Simulation summary

[r2SCAN] AlNaTe2 (I222): total magnetic moment per atom = 0.00 μB per atom
[r2SCAN+U] CoF6Nb (P2_1/c): total magnetic moment per atom = 0.00 μB per atom
[r2SCAN] Ge2HfN5Y (Cmme): total magnetic moment per atom = 0.00 μB per atom
[r2SCAN] NaAuHfO3 (P21/m): total magnetic moment per atom = 0.00 μB per atom
[r2SCAN+U] CoFLi2O4P (Pnma): total magnetic moment per atom = 0.00 μB per atom
[r2SCAN] B2K3O12OsTa2 (Ima2): total magnetic moment per atom = 0.00 μB per atom
[r2SCAN+rVV10] MnS2 (Fd-3m) (remark: the magnetic order is undecided): total magnetic moment per atom = 1.00 μB per atom
[r2SCAN] Al3GeNi (R3m): total magnetic moment per atom = 0.00 μB per atom
[r2SCAN] Na3Os5Pb2 (P4/nmm): total magnetic moment per atom = 0.00 μB per atom
[r2SCAN+U] Mn2SnO6 (P42/mnm): total magnetic moment per atom = 0.00 μB per atom
[r2SCAN] Li3NbO3 (Pnma): total magnetic moment per atom = 0.00 μB per atom
[r2SCAN+rVV10] NbS3V (P2_1/m) (remark: the magnetic order is undecided): total magnetic moment per atom = 0.33 μB per atom
[r2SCAN+U+rVV10] Mn2O7W (Immm): total magnetic moment per atom = 0.00 μB per atom
[r2SCAN] Ba2S5W (Cmcm): total magnetic moment per atom = 0.00 μB per atom
[r2SCAN] SrMnN2 (I-42d): total magnetic moment per atom = 0.75 μB per atom
[r2SCAN+U] CrCu5FeO13Sc5 (P3m1): total magnetic moment per atom = 0.12 μB per atom
[r2SCAN+U] MoO3Zn (R-3c) (remark: the magnetic order is undecided): total magnetic moment per atom = 0.40 μB per atom
[r2SCAN] B12H9Mg (Cm): total magnetic moment per atom = 0.00 μB per atom
[r2SCAN+rVV10] Ga2Sb2Sr (P6_3/mmc): total magnetic moment per atom = 0.00 μB per atom
[r2SCAN] half-Heusler HfIrBi (F-43m): total magnetic moment per atom = 0.00 μB per atom
[r2SCAN+rVV10] Be4As2S (P-4m2): total magnetic moment per atom = 0.00 μB per atom
[r2SCAN] Ti7V6N12 (R-3): total magnetic moment per atom = 0.00 μB per atom
[r2SCAN] Mn5Al2Si3 (P4/mmm) (remark: the magnetic order is undecided): total magnetic moment per atom = 0.00 μB per atom
[r2SCAN] GaPtSi2 (R-3m): total magnetic moment per atom = 0.00 μB per atom